Simulation summary

formula & symmetry & case & functional & substitution energy E$_{sub}$ [eV] \\
\hline
Mg$_{2}$TeCl$_{2}$ & R-3m & substitutional Bi impurity at the Te site, 1 out of 7 & SevenNet-l3i5+D3(BJ) (machine-learned potential) & 1.96 \\
K2Pt & Fm-3m & Cs substituting for K, 1 in 16 & PET-MAD-S 1.6 (machine-learned potential) & -0.01 \\